Calculations on LuIr3B2 in P6/mmm ((0001) top surface, current along [11-20], single crystal with fully diffuse surfaces) with RPBE + a Boltzmann size-effect model (remark: not checked against measurements; its bulk resistivity comes from a calculation that missed its lab check; the phonons aren't converged; the lattice has imaginary phonons at 295 K in one or more functionals) yield a resistivity at 295 K for a film thickness of 5 nm of 142 μΩ cm, a resistivity at 295 K for a film thickness of 10 nm of 129 μΩ cm and a resistivity at 295 K for a film thickness of 20 nm of 122 μΩ cm.
With r²SCAN, we obtain for a Ga atom (bonded to 4 O and 1 H; to 5 O without the defect; 1.93 Å from the defect) at an O vacancy holding one H (charge -1; as H on metal; the missing O was bonded to 3 Ga; nearest metals Ga at 1.3 Å, Ga at 1.6 Å, Ga at 2.6 Å, Ga at 3.5 Å and Ga at 3.5 Å) in Ga$_{2}$O$_{3}$ in the amorphous phase (remark: such values missed their lab check; a learned potential made the glass; metals trap two of the electrons, and in HSE06 such forms are almost never as stable as charge +1) a ⁷¹Ga QCC (C_Q) of -20.3 MHz and a quadrupolar asymmetry parameter η$_{Q}$ of 0.37.
With LAK + Landauer transport, we obtain for the boundary in a bicrystal of WC-type TaN twinned on (31-42) (remark: the same calculation in r2SCAN missed its lab check on pure metals' clean boundaries; a lower structure may exist; sensitive to the cell, as the crystal has few channels) a RA of 152 fΩ m², a 1 − T̄ (T̄ = mean electron transmission probability) of 80.6 % and a Landauer conductance per unit area of 0.005289 ×10¹⁵ S/m².
Calculations on TiO$_{2}$ (rutile phase, 8-f.u. supercell, 1 Ti replaced with Zr) (pseudomorphic (110) layer on SnO$_{2}$, Cm symmetry) with r2SCAN+rVV10 (remark: not checked against measurements; functionals give different space groups; for one orientation of the dopants) yield an energy of the strained cell relative to the stress-free cell of 184.1 meV per formula unit, an average in-plane stress (tensile positive) of 13.8 GPa, a basal-parameter misfit strain imposed on the film plane (+ tensile, − compressive) of 2.63 % and a film in-plane strain set through cell parameter c (positive in tension) of 6.98 %.
Calculations on Sb-substituted In$_{2}$O$_{3}$ (Ia-3, 3.12% of In atoms replaced, dopant density 9.5×10²⁰ cm⁻³) (ordered neutral dopants, site CN = 6 (O neighbors), undoped-host lattice (r2SCAN), site sym. -3, w/o SOC) with r²SCAN (remark: not checked against measurements; another form is close in energy, and other methods may prefer it; the Fermi level is uncertain) yield a Fermi level position with respect to the conduction band edge (E$_{F}$ − E$_{c}$) of 1.686 eV.
Calculations on the aqueous conversion of [Zr(C5H7O2)(OH)(H2O)4]²⁺ (capped octahedral, singlet, ligand bound by 2 carbonyl O) to [Zr(C5H7O2)(OH)(H2O)5]²⁺ (dodecahedral, singlet, ligand bound by 2 carbonyl O) (balanced by liquid water; ligand, in any protonation state: acetylacetonate) with ωB97M-V/SMD//B3LYP-D4 with 12 explicit outer waters and a learned potential's vibrations (remark: not checked against measurements; unsure by about 10 kJ/mol) yield a ΔG⦵ at 25 °C of 12.0 kJ mol⁻¹.
With r²SCAN, we obtain for an O atom (bonded to 1 Ga and 2 Zn at 1.83 to 1.97 Å) in amorphous 1:3:6 indium-gallium-zinc oxide (pristine, quenched model 1) (remark: such values missed their lab check; a learned potential made the glass) a ¹⁷O quadrupole coupling constant (C_Q) of 5.13 MHz and a quadrupolar asymmetry parameter η$_{Q}$ of 0.53.
With r²SCAN, we obtain for an O atom (neighbours Ga at 1.85 Å (which has 3 O), Ga at 1.93 Å (5 O), Ga at 2.04 Å (6 O); 3.45 Å from the defect) at interstitial H (charge 0; as a hydroxyl; nearest metals Ga at 2.1 Å, Ga at 2.4 Å, In at 2.7 Å, Ga at 2.7 Å and Ga at 3.3 Å) in indium gallium oxide (amorphous, 1 In per 5 Ga) (remark: a learned potential made the glass; this form is never the stable one in HSE06) a N$_{s}$↑ − N$_{s}$↓ in the atom's PAW sphere of 0.006 electrons and a p contribution to the atom's net spin in its projector augmented-wave (PAW) sphere of 0.057 electrons.
With GGA-PBEsol, we obtain for Pt migration by the vacancy mechanism in fluorite-type CoSi2 in Fm-3m (path: the lowest for long-range travel, on Co's site, paired with a vacancy of Co) (remark: a rival form or path lies close; not checked against measurements) a lowest eigenvalue of the saddle-point elastic dipole tensor relative to the orientation-averaged ground state (positive for lattice expansion) of 4.7 eV, a second-largest eigenvalue of the migration dipole tensor P$_{sad}$ − ⟨P$_{gs}$⟩, ground state averaged over its orientations, positive sign for dilation of 6.5 eV and a max. principal value of the migration dipole tensor, transition state minus orientational average of the ground state (> 0 for expansion) of 11.4 eV.
With GGA-PBEsol, we obtain for polar orthorhombic (Pca21) ZrO2 with Sr on 3.12% of the cation sites and compensating vacancies on 1.56% of the O sites ((111) film at +1% biaxial strain, one quasi-random Zr31SrO63 cell, uniform polarization reversal through the tetragonal structure) (remark: the same calculation in r2SCAN+rVV10 missed its lab check; real films switch at far lower fields) a forward intrinsic coercive field (maximum-slope estimate from the switching path) of 7.6 MV/cm and a theoretical intrinsic coercivity from the steepest slope of the polarization-reversal path, backward of 4.0 MV/cm.
With rev-vdW-DF2//r2SCAN+rVV10, we obtain for the reaction O-H* + HfCp2Me2 → O-Hf(C5H5)2Me* + CH4 (HfCp2Me2 = bis(cyclopentadienyl)dimethylhafnium) at a full inhibitor layer of butylphosphonic acid (bound by BuPO3H2 + OH* → PC4H10O3* + H2O; 3.4 per nm²), less one molecule per cell, on amorphous SiO2 with 4.1 OH per nm² (1.45 nm² cell) (remark: not checked against measurements; a higher saddle may lie on the way; one patch of a glass that a learned potential made; the slab has a lower form) an apparent barrier (transition state vs. separated reactants) of 0.14 eV, a barrier height measured from the adsorbed state of 0.90 eV and a change in transition-state energy on inhibition, inhibited minus uninhibited, most favourable site on each surface of 0.86 eV.
With r²SCAN, we obtain for Y on Al's site in theta-CuAl2 in I4/mcm (remark: not checked against measurements) a relaxation volume of 15.3 Å3, a slope of the defect formation energy versus biaxial strain in the (001) plane (tensile positive) of 0 meV/% and a dE_f/dε (uniaxial stress ∥ [100], tensile ε > 0) of 0 meV/%.